{"compound": "Si3Ge2Sn", "space_group": "Cm", "method": "LDA", "calculated widest gap near the Fermi level [eV]": 0.215, "calculated gap between filled and empty levels [eV]": 0.215}
{"compound": "BaH₂O₇Br₂", "space_group": "C2/c", "system": "S-for-Br substitution (SBr), 1 out of 4", "method": "PBEsol", "remark": "doubtful", "calculated widest gap near the Fermi level [eV]": 2.115}
{"compound": "Nb₄VO₁₂", "space_group": "P1", "system": "neutral F at an interstitial site (Fᵢ), cell size N_atoms = 34", "method": "HSE06", "remark": "doubtful", "calculated widest gap near the Fermi level [eV]": 2.423}
{"compound": "In₅NP₂As₂", "space_group": "Cm", "system": "neutral In vacancy (VIn) (site 3 of 5), cell size N_atoms = 30", "method": "r2SCANh", "calculated widest gap near the Fermi level [eV]": 0.258, "calculated gap between filled and empty levels [eV]": 0.000}
{"compound": "NbLa₂O₅", "space_group": "I4/m", "system": "S-for-O substitution (SO) (next to 4 La), 1 out of 20", "method": "r2SCAN", "calculated widest gap near the Fermi level [eV]": 1.939, "calculated gap between filled and empty levels [eV]": 1.939}
{"compound": "InS", "space_group": "Pnnm", "system": "Te-for-In substitution (TeIn), doped with 6.25% tellurium", "measured": "undoped InS (orthorhombic, Pnnm): band gap 1.9 eV", "method": "r2SCAN+SOC", "calculated widest gap near the Fermi level [eV]": 1.170, "calculated gap between filled and empty levels [eV]": 0.000}
{"compound": "Zn₄Be₃Te₇", "space_group": "R3m", "system": "Bi-for-Te substitution (BiTe) (site 5 of 7), doped with 14.3% bismuth", "method": "optB86b-vdW", "calculated widest gap near the Fermi level [eV]": 0.445, "calculated gap between filled and empty levels [eV]": 0.000}
{"compound": "UMgBa₂O₆", "space_group": "Fm3̄m", "method": "DD-RSH-CAM", "calculated widest gap near the Fermi level [eV]": 5.513, "calculated gap between filled and empty levels [eV]": 5.513}
{"compound": "PtScLiGe", "space_group": "F4̄3m", "system": "Si-for-Ge substitution (SiGe), 1 out of 8", "method": "GW (G0W0 from PBE)", "calculated widest gap near the Fermi level [eV]": 1.244, "calculated gap between filled and empty levels [eV]": 1.244}
{"compound": "K2Li2PbO4", "space_group": "C2/m", "system": "neutral F interstitial, 27-atom cell", "method": "HSE06", "remark": "doubtful", "calculated widest gap near the Fermi level [eV]": 2.659}
{"compound": "AgMgP", "space_group": "F4̄3m", "method": "LAK", "calculated widest gap near the Fermi level [eV]": 0.994, "calculated gap between filled and empty levels [eV]": 0.994}
{"compound": "CoScCa₃O₆", "space_group": "R3̄c", "method": "HSE06", "calculated widest gap near the Fermi level [eV]": 4.636, "calculated gap between filled and empty levels [eV]": 4.636}